Computed values

[r²SCAN] AgNaK2F6 (Fm-3m) (remark: doubtful: a missing or small moment may come from starting with too little spin, or none): D(E) averaged from about 0.2 eV below to about 0.2 eV above E_F = 0.908 states/eV per atom